According to transition-state theory on rev-vdW-DF2//r2SCAN+rVV10, the reaction MoF6 → MoF5* + F* at a full inhibitor layer of aniline (bound by aniline → C6H6N* + ½ H2; 2.6 per nm²) on bare molybdenum(110) (1.54 nm² periodic slab, gas held at 10 Pa) (remark: not checked against measurements; each molecule is taken to wait as the bound ion; the adsorbed precursor is ionized, so this holds only at about one per cell; the inhibitors move aside, over an unknown barrier; with estimated vibrations) has a log10[k(400 °C)/s⁻¹] for the adsorbed precursor state reacting of 1.9.
At the transition-state theory on optB88-vdW//r2SCAN+rVV10 level, the reaction Ge-H* + MoO2Cl2 → Ge-MoO2Cl* + HCl on Ge(100)-(2×1), with one H on each dimer atom (1.28 nm² cell, gas at 10 Pa) (remark: r2SCAN+rVV10 missed its lab check on sticking probabilities; with estimated vibrations) shows a log10[k(250 °C)/s⁻¹] for the adsorbed precursor state reacting of 2.6.
According to transition-state theory on rev-vdW-DF2//r2SCAN+rVV10, the reaction [C6H6N]* + ZrCl4 → Cl* + [C6H6N]ZrCl3 at a full inhibitor layer of aniline (bound by aniline + OH* → C6H6N* + H2O; 4.2 per nm²) on a-HfO2 with an OH site density of 6.7 sites/nm² (1.19 nm² periodic slab, gas held at 10 Pa) (remark: not checked against measurements; one patch of a glass that a learned potential made; with estimated vibrations) has a log10[k(250 °C)/s⁻¹] for the adsorbed precursor state reacting of 0.5.
According to transition-state theory on rev-vdW-DF2//r2SCAN+rVV10, the reaction [C4H9S]* + Hf(MeCp)2Me2 → Me* + [C4H9S]Hf(MeCp)2Me (Hf(MeCp)2Me2 = dimethylbis(methylcyclopentadienyl)hafnium) at a full inhibitor layer of butanethiol (bound by BuSH → C4H9S* + ½ H2; 6.1 per nm²) on bare copper(111) (1.48 nm² periodic slab, gas held at 10 Pa) (remark: not checked against measurements; a structure isn't fully relaxed; a surface atom is drawn up, over an unknown barrier; an inhibitor lifts off the surface, over an unknown barrier; from a constrained structure, not a true saddle; its electronic state is in doubt; with estimated vibrations) has a log10[k(250 °C)/s⁻¹] for the adsorbed precursor state reacting of -22.7.
At the transition-state theory on rev-vdW-DF2//r2SCAN+rVV10 level, the reaction Ru(tmm)(CO)3 → Ru(tmm)(CO)2* + CO (Ru(tmm)(CO)3 = tricarbonyl(trimethylenemethane)ruthenium) at a full inhibitor layer of (dimethylamino)dimethyl(octyl)silane (bound by SiMe2(nOct)(NMe2) + H* → SiC10H23* + C2H7N; 2.8 per nm²) on a-SiO2 with an OH site density of 4.1 sites/nm² (1.45 nm² periodic slab, gas held at 10 Pa) (remark: not checked against measurements; from a constrained structure, not a true saddle; one patch of a glass that a learned potential made; the slab has a lower form; with estimated vibrations) shows a log10[k(250 °C)/s⁻¹] for the adsorbed precursor state reacting of -30.4.
According to transition-state theory on optB88-vdW//r2SCAN+rVV10, the reaction Hf(NEtMe)4 → C12H31HfN4* + H* (by C-H scission; Hf(NEtMe)4 = tetrakis(ethylmethylamido)hafnium) on bare TiC(100) surface (1.21 nm² periodic slab, gas held at 10 Pa) (remark: r2SCAN+rVV10 missed its lab check on sticking probabilities; crowded by its periodic images) has a log10[k(250 °C)/s⁻¹] for the adsorbed precursor state reacting of 4.6.
At the transition-state theory on optB88-vdW//r2SCAN+rVV10 level, the reaction N-[C6H12BO2]* + Ru(EtCp)2 → N-Ru(EtCp)* + [C6H12BO2]EtCp (Ru(EtCp)2 = bis(ethylcyclopentadienyl)ruthenium) at a full inhibitor layer of pinacolborane (bound by HBpin + H* → BC6H12O2* + H2; 1.7 per nm²), less one molecule per cell, on amorphous Si3N4 with 4.3×10¹⁴ cm⁻² NH2 and 4.3×10¹⁴ cm⁻² NH (1.16 nm² periodic slab, gas held at 10 Pa) (remark: not checked against measurements; from a constrained structure, not a true saddle; its edge-sharing tetrahedra may be unusually reactive; one patch of a glass that a learned potential made; the slab has a lower form; with estimated vibrations) shows a log10[k(250 °C)/s⁻¹] for the adsorbed precursor state reacting of -44.9.
According to transition-state theory on HSE06-D3(BJ)//r2SCAN+rVV10, the reaction Mo(PhEt)2 → C16H19Mo* + H* (by C-H scission; Mo(PhEt)2 = bis(ethylbenzene)molybdenum) on model native oxide of W: a-WO3, 4.1 OH nm⁻² (1.46 nm² periodic slab, gas held at 10 Pa) (remark: r2SCAN+rVV10 missed its lab check on sticking probabilities; a lower path may exist; an electron probably moves on adsorption; an upper limit; its electronic state is in doubt; one patch of a glass that a learned potential made; the adsorbed molecule is an ion; with estimated vibrations) has a log10[k(250 °C)/s⁻¹] for the adsorbed precursor state reacting of -26.2.